Simulation summary

bare InAs(110) surface, band of the rock of CH3 bonded to Si (the highest in wavenumber of 3 such; 3 modes per cell) at the reacting site after the step SiMe3(NMe2) → SiMe3* + NMe2*, simulation cell of 1.6 nm² by rev-vdW-DF2 (remark: not checked against measurements; the product may have lower forms) → I_IR per cell (E ⊥ surface) 44 km/mol
amorphous In-Zn oxide (In:Zn = 1:5), O atom (bonded to 4 Zn at 1.97 to 2.04 Å), defect-free, quenched sample 4 by r²SCAN (remark: such values missed their lab check; a learned potential made the glass) → ¹⁷O quadrupolar coupling constant C_Q 3.30 MHz, quadrupole asymmetry parameter η 0.40